Calculated properties

Task: estimate the r2SCAN meta-GGA result for La(CN₂)F (#63).
Answer: modulus of elasticity in shear 41 GPa and modulus of elasticity in tension 110 GPa

Q: What does HSE06 hybrid DFT give for ordered Sc₁.₅In₀.₅N (#194) (temperature: 900) (remark: without scattering by electrons; metallic, and in good metals electrons carry most of the heat; the lattice part leaves out scattering by electrons, so may be too high)?
A: The phonon thermal conductivity in the direction of highest conductivity at 900 K from HSE06 Boltzmann transport calculations is 5.00 W/m-K, the κL,avg (900 K, isotopically pure, BTE, HSE06) is 4.11 W/m-K, the lattice thermal conductivity along the a axis at 900 K from the Boltzmann transport equation with HSE06 is 5.00 W/m-K, the HSE06 phonon thermal conductivity in the b direction at 900 K from Boltzmann transport theory is 5.00 W/m-K and the lattice thermal conductivity along the c axis at 900 K (BTE, HSE06) is 2.31 W/m-K.

Task: estimate the DFT (PBEsol) result for shirokshinite (KNaMg₂Si₄O₁₀F₂) (remark: without LO-TO splitting).
Answer: ω_max(Γ) 1118 cm-1

Task: estimate the r2SCAN meta-GGA result for NiCu₃ (#221).
Answer: total magnetic moment per atom 0.00 μ_B/atom